First-principles data

Task: estimate the optB88-vdW result for TaReS2Se2 (P3m1).
Answer: formation energy -0.68 eV/atom

Task: estimate the rVV10 result for Bi<sub>2</sub>Ga<sub>2</sub>STe<sub>5</sub> (R3m).
Answer: formation energy -0.19 eV/atom

Q: What does PET-OMAD-S+D3(BJ) (machine-learned potential) give for Pb<sub>2</sub>Zn<sub>3</sub>STe<sub>4</sub> (R3m)?
A: The formation energy is -0.22 eV/atom.

Q: What does BEEF-vdW give for Sn2TiO4 (P-3m1)?
A: The formation energy is -1.88 eV/atom.

Q: What does vdW-DF-C09 give for mitrofanovite Pt<sub>3</sub>Te<sub>4</sub> (remark: doubtful: it includes the strain energy of another functional's geometry)?
A: The formation energy is -0.06 eV/atom.

Q: What does PET-OMAD-S (machine-learned potential) give for In<sub>3</sub>BP<sub>4</sub> (P-4m2)?
A: The formation energy is 0.01 eV/atom.

Q: What does DFT-LDA give for CaPtO3 (Cmcm)?
A: The formation energy is -1.98 eV/atom.

Q: What does PET-MAD-S 1.6 (machine-learned potential) give for Ta<sub>2</sub>IrPtCu<sub>2</sub>Al<sub>2</sub> (P-4m2)?
A: The formation energy is -0.49 eV/atom.

Task: estimate the DFT (PBEsol) result for BeCd<sub>3</sub>Se<sub>4</sub> (P-43m).
Answer: formation energy -0.59 eV/atom

Task: estimate the optPBE-vdW result for La<sub>3</sub>LuAg<sub>4</sub>O<sub>4</sub> (I4mm).
Answer: formation energy -2.14 eV/atom

Q: What does DFT-LDA give for MoGaB4 (Immm) (remark: doubtful: it includes the strain energy of another functional's geometry)?
A: The formation energy is 0.04 eV/atom.

Q: What does rev-vdW-DF2 give for Sc<sub>6</sub>Sn<sub>2</sub>SiTe<sub>3</sub> (C2/m) (remark: doubtful: it includes the strain energy of another functional's geometry)?
A: The formation energy is -0.93 eV/atom.